mBEEF predicts that orthorhombic Pt₃Ni₃Zn₂ intermetallic (space group Pmmm, orthorhombic) has a net magnetic moment of 0.34 μB per atom. r²SCAN gives tetragonal TiMn₂Pt intermetallic (space group P4/mmm, tetragonal) (magnetic configuration: parallel) a net magnetic moment of 1.46 μB per atom.